When cubic InP(110) with a cubic ZnTe(110) overlayer is calculated with r²SCAN+rVV10 with HSE06 band edges (remark: this method missed its lab check), the conduction-band offset (ZnTe minus InP) is 0.94 eV.
When cubic SiGe(110) with a cubic AlP(110) overlayer is calculated with DFT-HSE06 (remark: not checked against measurements), the valence-band offset (AlP minus SiGe) is -1.54 eV and the conduction-band offset (AlP minus SiGe) is -0.31 eV.
We ran r²SCAN with HSE06 band edges on BeTe(001) with a MgB$_2$ overlayer (remark: this method failed its lab check) and found that its n-type Schottky barrier height is 1.19 eV and its p-type Schottky barrier height is 1.22 eV.
When Ca(111) on Ta-ended Ta2N(0001) (ε-Fe2N structure) is calculated with r²SCAN+rVV10, the ideal work of separation is 2.42 J/m², the work of adhesion W$_{ad}$ (at most 2γ_metal) is 1.12 J/m², the Young–Dupré contact angle is 0 deg and the vertical distance across the interface is 2.71 Å.